First-principles data

RuAl (ruthenium aluminide) in Pm-3m, one N atom captured by the Ru monovacancy, N coordinated by 2 Al and 3 Ru
functional: r2SCAN+rVV10 on rescaled r2SCAN geometries
remark: not checked against measurements
E_b of interstitial N to the vacancy (no ZPE, E_b > 0 for attraction): 0.33 eV
N–vacancy binding energy (relative to interstitial N, positive for attraction, with r2SCAN ZPE correction): 0.33 eV

aqueous equilibrium HF ⇌ F⁻ + H⁺
functional: DLPNO-CCSD(T)/CBS//B3LYP-D4 plus ωB97M-V/SMD solvation with no outer waters and a literature proton hydration energy
remark: the same calculation in ωB97M-V/SMD missed its lab check; the method's mean absolute error on like measurements is 3.2 log units
pKa (25 °C): 15.0

amorphous SiO2 with 4.1 OH per nm², reaction O-[C4H12NSi]* + HfCp2Cl2 → O-Hf(C5H5)2Cl* + [C4H12NSi]Cl (HfCp2Cl2 = dichlorobis(cyclopentadienyl)hafnium) at a full inhibitor layer of bis(dimethylamino)dimethylsilane (bound by SiMe2(NMe2)2 + H* → SiC4H12N* + C2H7N; 2.1 per nm²), less one molecule per cell,, 1.45 nm² cell
functional: ωB97M-V//r2SCAN+rVV10
remark: not checked against measurements; one patch of a glass that a learned potential made; the reference layer relaxed to a lower form; the slab has a lower form
reaction energy before product desorption, relative to the separated reactants: -0.13 eV
ΔE_rxn (separated reactants → separated products): 0.14 eV

InGaZnO4 with an amorphous structure, In atom (neighbours O at 2.05, 2.06, 2.06 and 2.07 Å; H at 1.98 Å; nearest metal Zn at 2.98 Å; 1.98 Å from the defect) at interstitial H (charge 0; as H on metal; nearest metals Zn at 1.6 Å, In at 2.0 Å, Zn at 2.5 Å, Zn at 2.7 Å and Ga at 3.0 Å)
functional: LAK on r2SCAN geometries
remark: a learned potential made the glass; the structure isn't a minimum in HSE06; the isotropic part lacks core polarization; this form is never the stable one in HSE06
isotropic hyperfine parameter a for In-115: -188 MHz
smallest-magnitude principal value of the ¹¹⁵In hyperfine tensor: -169 MHz
¹¹⁵In hyperfine coupling tensor principal component (intermediate in magnitude): -192 MHz
principal value of A(¹¹⁵In) with the largest magnitude: -205 MHz

non-crystalline In–Ga–Zn oxide with [In]:[Ga]:[Zn] = 2:1:1, In atom (bonded to 5 O at 2.10 to 2.21 Å), defect-free, melt-quenched sample 4
functional: HSE06 on r2SCAN geometries
remark: such values missed their lab check, which had only other elements; a learned potential made the glass
¹¹⁵In quadrupolar coupling constant C_Q: -207 MHz

amorphous-phase Si4O5N2, reaction Si-O + HF → Si-F + H-O of one molecule with one Si-O bond, in the activated complex for reaction at Si in 4-fold O coordination, cleaving a typical 1.59 Å bond to O that links 2 Si at an angle of 128°
functional: r2SCAN+rVV10
remark: a learned potential made the glass; the attacked bond doesn't fully break; a higher saddle may lie on the way
imaginary vibrational frequency with the remaining glass atoms frozen: 476 cm-1
separation between the Si under attack and the departing O: 1.70 Å
d(Si–F) between the attacked atom and the F from the molecule: 1.87 Å
distance of the transferred hydrogen atom from the molecule's fluorine atom: 1.34 Å
distance of the transferred hydrogen atom from the leaving oxygen atom: 1.08 Å

an isolated pair of neutral Ag and Hf atoms, lowest electronic state found, relative to the separate atoms
functional: scalar-relativistic r2SCAN
remark: not checked against measurements
V(r = 0.9 Å): 389.2 eV
V(r = 1 Å): 237.0 eV

oxidation of the Si-Si linkage in Si(SiH3)2(OH)-SiH3 (a molecular model of silicon) in aqueous media with Br2 as the oxidant, +3 explicit H2O, 1 M etchant, 1-step oxidation
functional: ωB97M-V/SMD//B3LYP-D4
remark: this method missed its lab check
gas-phase electronic term ΔE‡_gas of the Gibbs energy of activation at 25 °C: -31.3 kJ mol⁻¹
continuum solvation correction ΔΔG_solv to the free-energy barrier at 25 °C: 41.5 kJ mol⁻¹
zero-point vibrational energy (ZPVE) contribution to the Gibbs energy of activation at 25 °C: 9.0 kJ mol⁻¹
thermal enthalpy contribution to ΔG‡ at 25 °C: -2.4 kJ mol⁻¹
entropic barrier −TΔS‡ at 25 °C: 63.2 kJ mol⁻¹

Ir(CH2CHCHCH2)(ads) on Ir(211)
functional: RPBE//rev-vdW-DF2
remark: the same calculation in rev-vdW-DF2 missed its lab check
formation energy relative to Ir(s), CH4(g) and H2(g): 3.32 eV

gaseous tris(acetylacetonato)cobalt (Co(acac)3), C atom (bonded to O and 2 C; one of 6 alike), in the isolated-molecule limit
functional: r2SCAN on r2SCAN+rVV10 geometries
ground-state Bader charge of C: 0.73 e
atoms-in-molecules (AIM) charge on C with the core vacancy present and its charge counted: -0.36 e

gas-phase reaction SnF4(OH2) → SnF4 + H2O
functional: ωB97M(2)//PBE0-D3(BJ)
remark: not checked against measurements
BDE at 298 K: 68.4 kJ mol⁻¹

a-HfO2 functionalized with OH at 6.7 groups/nm², surface O atom (bonded to H and Hf, and to Hf of the adsorbate; 0.9 Å below the adsorbate-free surface's top heavy atom) beside the adsorbed product of the step O-HfCl3* + H2O → O-HfCl2(OH)* + HCl (earlier: HfCl4 binds at O-H and loses Cl as HCl), at a coverage of 0.84/nm²
functional: r2SCAN on r2SCAN+rVV10 geometries
remark: one small patch, and a learned potential made the glass; the product may have lower forms
ground-state Bader charge of O: -1.33 e
atoms-in-molecules (AIM) charge on O with the core vacancy present and its charge counted: -0.82 e